Compound & System & Theory & Remark & Initial-state Ga 1s core-level binding energy shift relative to the Ga average in the defect-free film [eV] & Initial-state chemical shift of the Ga 1s XPS binding energy from the same atom's defect-free value [eV] \\
\hline
a-In–Ga–Zn–O with cation ratio In:Ga:Zn = 1:3:2 & Ga atom (bonded to 4 O; 2.50 Å from the defect) at interstitial H (charge -1; as a hydroxyl; nearest metals Ga at 2.4 Å, Ga at 2.5 Å, Ga at 2.5 Å, Ga at 2.7 Å and In at 3.3 Å) & r2SCAN & not checked against measurements; a learned potential made the glass; it may ionize in a larger cell; metals trap two of the electrons, and in HSE06 such forms are almost never as stable as charge +1; without the cell's charged background, about 0.2 eV higher per unit of positive charge; with the core hole its sign may differ & -0.13 & -0.06 \\